Calculated properties

binary-encounter-Bethe (BEB) theory on G0W0 levels//ωB97X-D3(BJ) predicts that gaseous PtBr(CO) (name: bromo(carbonyl)platinum) (remark: not checked against measurements) has a peak total electron-impact ionisation cross-section of 13.8 Å² and an electron energy at which the ionization cross section peaks of 72 eV.
DFT-PBEsol gives the band of the Ga-O stretch of O bonded to Al, Ga and In (mixed with the Al-O stretch of O bonded to Al, Ga and In; skeletal bend at In bonded to five O; one mode per cell) at the reacting site after the step O-H* + AlMe3 → O-AlMe2* + CH4 on amorphous InGaZnO4 with 6.9 OH per nm² (1.2 nm² cell) (remark: not checked against measurements; one small patch, and a learned potential made the glass; the product may have lower forms; rough, from few k-points) an IR band intensity per simulation cell (sum over both field directions parallel to the surface) of 110 km/mol.
transition-state theory with Eckart tunneling on ωB97M-V//ωB97X-D3(BJ) gives the exchange reaction IrHF5(g) + AlH3(g) → IrH2F4(g) + AlH2F(g) (remark: not checked against measurements; in ωB97M-V at 300 °C it's limited by collisions, so only an upper bound; needs a change of spin, so may be far slower; overstated, as the saddle lies below the reactants; a path in another spin may be far faster; strong spin-orbit coupling is left out) a log₁₀ k∞(100 °C) on the quartet PES (k∞ in cm³ molecule⁻¹ s⁻¹) of -9.4, a log₁₀ k∞(200 °C) on the quartet PES (k∞ in cm³ molecule⁻¹ s⁻¹) of -9.3, a log₁₀ k∞(300 °C) on the quartet PES (k∞ in cm³ molecule⁻¹ s⁻¹) of -9.3 and a log₁₀ k∞(400 °C) on the quartet PES (k∞ in cm³ molecule⁻¹ s⁻¹) of -9.2.
DFT-HSE06 gives a regular Si-Si bond with 2 added Cl atoms near the nitrided SiO2/Si(001) interface (distance from interface 1 into the Si: 1.2 Å) (remark: one site in one model; shallow levels aren't counted; the passivant doesn't stay bonded at the defect; the defect moves or rebonds away from this site) a most stable defect charge state with the Fermi energy at the top of the silicon valence band of 0.00 e and a stable charge q with the Fermi energy at the bottom of the Si conduction band of -2 e.
PBEsol ΔSCF on r2SCAN+rVV10 geometries gives a C atom (bonded to 3 C, and to W of the surface) of intact adsorbed (2,4-dimethylpentadienyl)(ethylcyclopentadienyl)ruthenium on bare W(110) (coverage 0.88 per nm²) (remark: its lab check passed, but had no case like this; partly dissociated, with a bond stretched by over 18%) a C 1s core-level binding energy (CLBE, Fermi-level reference, aligned to one measured peak) of 284.31 eV.
DFT-r2SCAN predicts that a rhodium substitutional in diamond-cubic Ge (most stable configuration of each charge state) has a relaxation volume ΔV_rel of the +1 charge state, Fermi energy at the valence band edge of -3.3 Å^3, a V_rel (q = +1, EF = CBM) of 4.2 Å^3, a dΔE_f/dε for (001) in-plane biaxial strain (positive in tension), q = +1, εF = 0 at the VBM of 19 meV/% and a strain derivative of the defect formation energy under uniaxial tension along [110], charge state +1, Fermi level at the VBM of 9 meV/%.
HSE06 on r2SCAN geometries predicts that an O atom (bonded to 2 Ga and 1 Zn; to 2 Ga without the defect; 3.68 Å from the defect) at interstitial H (charge +1; as a hydroxyl; nearest metals Ga at 2.5 Å, In at 2.7 Å, Zn at 2.7 Å, Zn at 2.7 Å and Zn at 2.9 Å) in non-crystalline In–Ga–Zn oxide with [In]:[Ga]:[Zn] = 1:1:2 (remark: such values missed their lab check; a learned potential made the glass) has a ¹⁷O C_Q of 5.79 MHz.
r2SCAN+rVV10 predicts that a single Nb adatom on one-layer WSe2 (remark: the adatom is metastable, as it's lower once it enters or rearranges the surface; the program warned about an electronic state) has a shortest interatomic distance to Se at the equilibrium adsorption site (lowest in energy) of 2.54 Å, a height above the topmost atom of the clean surface at the most stable adsorption site of 1.59 Å, a Bader charge at the lowest-energy site of 0.77 e and an adatom spin moment magnitude (Hirshfeld) at the preferred adsorption site of 3.13 μB.
ωB97M-V//r2SCAN+rVV10 with a CCSD(T) cluster correction predicts that the reaction O-SiHCl2* + H2O → O-SiHCl(OH)* + HCl (co-reactant's ligand exchange; following O-H* + SiHCl3 → O-SiHCl2* + HCl; the grafted Si is bonded to one O of the surface) on amorphous SiO2 with 4.1 OH groups per square nanometer (A = 1.45 nm² per surface cell) (remark: r2SCAN+rVV10 missed its lab check on barriers; one patch of a glass that a learned potential made) has a forward barrier, highest climb from a minimum to a saddle point of 0.76 eV, a transition-state energy relative to the separated reactants of 0.24 eV and a reverse activation barrier, largest minimum-to-saddle rise of 0.83 eV.
rev-vdW-DF2 predicts that SiH3Cl adsorbed on Si-terminated IrSi(011) (axes b < a < c) precovered with 4.4 PF3 per nm² (in-plane cell area 1.57 nm²) has a net atoms-in-molecules (AIM) charge of the adsorbate of 0.03 e, a change in surface work function after adsorption of -0.24 eV and a harmonic ν_max of the adsorbate of 2202 cm⁻¹.
harmonic transition-state theory on r2SCAN+rVV10//rev-vdW-DF2 predicts that the reaction OH* → H* + O* on Ni-terminated δ-Ni2Si(100) (axes b < a < c) precovered with 13.4 Si per nm² (1.05 nm² cell) (remark: the same calculation in rev-vdW-DF2 missed its lab check on clean surfaces' barriers; the surface itself rearranges; the barrier may be too high, as the path starts above the reactants' lowest state) has a log10 of the forward rate constant in s⁻¹ at 200 °C of 1.0, a log10 of the forward rate constant in s⁻¹ at 300 °C of 3.0, a log10 of the forward rate constant in s⁻¹ at 400 °C of 4.4 and a log10 of the reverse rate constant in s⁻¹ at 300 °C, per site at unit coverages of -4.5.
ωB97M-V//r2SCAN+rVV10 predicts that the reaction Hf* + 4 Cl* + 2 NH3(g) → Hf vacancy + HfCl2(NH2)2(g) + 2 HCl(g) at a top Hf atom (originally bonded to 4 O and 3 Cl) on chlorinated (-111)-oriented slab of monoclinic HfO2 with 9.2 × 10¹⁴ chlorine atoms per cm² (surface area of 1.31 nm² per cell) (remark: r2SCAN+rVV10 missed its lab check on which materials etch; includes the strain of a crowded layer; may include a rearrangement of the surface) has an overall reaction energy, normalised to the number of atoms removed of 3.59 eV.
DFT-r2SCAN gives cubic Pd (space group Fm-3m, cubic) (under [100] uniaxial tensile stress) (remark: a lower, probably false magnetic state was set aside; past the first instability in r2SCAN) a d(Pd–Pd) (most elongated Pd–Pd bond, tensile strain ε = 7.5%) of 2.833 Å, a d(Pd–Pd) (most elongated Pd–Pd bond, tensile strain ε = 10%) of 2.860 Å, a d(Pd–Pd) (most elongated Pd–Pd bond, tensile strain ε = 12.5%) of 2.890 Å, a d(Pd–Pd) (most elongated Pd–Pd bond, tensile strain ε = 15%) of 2.921 Å, a d(Pd–Pd) (most elongated Pd–Pd bond, tensile strain ε = 17.5%) of 2.954 Å and a d(Pd–Pd) (most elongated Pd–Pd bond, tensile strain ε = 20%) of 2.988 Å.
rev-vdW-DF2 predicts that H2* on Al/Rh-terminated RhAl(110) precovered with 3.0 N(CH3)2/nm² (in-plane cell area 1.01 nm²) (remark: it may split as it lands) has a net atoms-in-molecules (AIM) charge of the adsorbate of -0.07 e, a change in surface work function after adsorption of -0.19 eV and a harmonic ν_max of the adsorbate of 2226 cm⁻¹.
r2SCAN+rVV10 predicts that the etch step (*N)Si(OH)3 + H2O(g) → *NH + Si(OH)4(g) (H2O breaking the last Si-N back bond; once the site has reacted with 2 H2O) on amorphous Si3N4 slab bearing 4.3 NH2 and 4.3 NH per square nanometer of surface (Si center with bond distances of 1.62, 1.64 and 1.64 Å to O and 1.75 Å to N before reaction, 1.75 Å bond cleaved, 1.16 nm² simulation cell) (remark: not checked against measurements; one patch of a glass that a learned potential made; one site of one small amorphous model; the surface is metastable, as it has a lower form) has a pre-reaction adsorption energy (negative = favorable) of -0.59 eV.
DFT-PBEsol predicts that hexagonal ZnO (space group P6_3mc, hexagonal) (wurtzite phase, tensile loading in the [2-1-10] direction under 8 GPa constant confining pressure, remaining stresses relaxed, stress and strain measured from the hydrostatically compressed state) has a σ_true (tension, ε = 17.5%) of -9.94 GPa.